First-principles data

1. 2H-WSe2 (P63/mmc), Ce on W's site: DD-RSH-CAM minimum Ce–Se interatomic distance in charge state 0 2.70 Å, off-center displacement of Ce (charge state 0) 0.00 Å, minimum Ce–Se interatomic distance in charge state -1 2.72 Å, off-center displacement of Ce (charge state -1) 0.02 Å